DFT results

| Formula | Symmetry | Case | Method | Result |
|---|---|---|---|---|
| ordered GeSe0.75S0.25 | Pm | - | rev-vdW-DF2 | mh* (harmonic average over directions) 0.471 mₑ; mixing enthalpy with respect to Pnma GeSe and Pnma GeS 4.577 meV atom⁻¹ |
| ordered Sn0.5Ge0.5Se | Pmc21 | nanosheet, 1-layer | LDA | mh* (harmonic average over directions) 0.205 mₑ |
| Mo2SSe2Te | P21/m | sheet, 2 layers | r2SCAN+D3(BJ) | mh* (harmonic average over directions) 1.826 mₑ |
| Ta2Se5 | Pmmn | nanosheet, 2 ML | r2SCAN+rVV10 | mh* (harmonic average over directions) 0.513 mₑ |
| Zr3Ge3N8 | C2 | - | GLLB-SC | mh* (harmonic average over directions) 1.154 mₑ |
| antiperovskite Na3OCl | - | - | PBEsol | mh* (harmonic average over directions) 1.611 mₑ |
| ordered W0.5Mo0.5Te2 | Pmma | nanosheet, 2 ML | vdW-DF2 | mh* (harmonic average over directions) 1.819 mₑ |
| Ga4TeSe3 | P2/m | - | r2SCAN+D3(BJ) | mh* (harmonic average over directions) 0.289 mₑ |
| Be2ZnF6 | C222 | - | PBEsol | mh* (harmonic average over directions) 3.668 mₑ |
| ordered WSe0.5Te1.5 | C2/m | - | PBEsol | mh* (harmonic average over directions) 1.347 mₑ |
| Lu2TaNbO8 | P2 | - | PBEsol | mh* (harmonic average over directions) 1.719 mₑ; mixing enthalpy with respect to P2/c LuTaO4 and P2/c LuNbO4 0.283 meV atom⁻¹ |
| ordered CdTe0.5S0.5 | P-4m2 | - | PBE | mh* (harmonic average over directions) 0.159 mₑ; G_Hill 14.49 GPa; aggregate Young's modulus Y (VRH) 39.08 GPa; mixing enthalpy with respect to F-43m CdTe and F-43m CdS 37.70 meV atom⁻¹; Hill-averaged Poisson ratio 0.348; longitudinal wave velocity of the polycrystalline aggregate 3.473 km s⁻¹ |